When TiO2(B) [C2/m] (+0.5% uniaxial strain along [010]) is calculated with HSE, the calculated smallest direct gap is 4.568 eV. Experiment gives unstrained TiO2 (anatase, I41/amd) a smallest direct gap of 3.5 eV.
When Si4GeSn3 [Cm] is calculated with SevenNet-l3i5 (machine-learned potential), the energy of formation is 0.13 eV per atom.